Simulation summary

With DD-PBE0 on HSE06 geometries, we obtain for the calcium–tin complex (Ca(Hf)–Sn(Hf)) in m-HfO₂ (charge -1, spin 1/2, about C1 symmetry, nucleus: Sn with 6 O at 2.00 to 2.13 Å, part of the defect, 2.0 Å from the atom with the most spin) (remark: this charge is never the stable one) a net spin on the atom (in its Voronoi cell) of -0.007 electrons.
Calculations on Ir on Si's site in 4H-SiC [P63mc] (4H polytype, charge -1, spin 1, on the hexagonal site of Si, about Cs symmetry, nucleus: Si with 4 C at 1.84 to 1.89 Å, 3.12 Å from the atom with the most spin) with HSE06 (remark: the ground state is unsure) yield a net spin on the atom (in its Voronoi cell) of 0.024 electrons, a net s spin on the atom (in its PAW sphere) of 0.003 electrons, a net p spin on the atom (in its PAW sphere) of 0.005 electrons and a net d spin on the atom (in its PAW sphere) of 0.006 electrons.